Computed values

At the HSE06 level, YbHg (Pm-3m) shows a computed energy band gap of 0.0 eV.
At the HSE12s level, the Mg4La5Al(110) surface (No. 123) (slab thickness = 8.2 Å) shows a computed energy band gap of 0.0 eV.
At the HSE06+D3(BJ) level, a sheet of YbOBr (P4/nmm) (2 layers) shows a computed energy band gap of 0.0 eV.
According to SG4, a (010) film of Au2Zn2Al (about 14 Å thick (on the ordered crystal's own axes)) has a computed energy band gap of 0.0 eV.